First-principles data

copper indium tin phosphide (CuInSn$_2$P$_4$) [I$\bar{4}$], -1.2% uniaxial strain along [001] by PBE -> volume per atom 24.3 A^3/atom
Cu2O [Pn-3m], +2% biaxial strain in the (111) plane by PBE -> calculated direct band gap 0.436 eV; vs experiment: unstrained Cu2O (Pn-3m): band gap 2.17 eV (0 K, direct)
sodium zinc oxide (Na$_2$Zn$_2$O$_3$) [P2$_1$/c], -1.2% biaxial strain in the (100) plane by HSE06@PBE -> calculated E$_{gap}$ 2.84 eV
ScAu2MnO4 [P-3m1] by MACE-MPA-0 (machine-learned potential) -> volume per atom 13.8 A^3/atom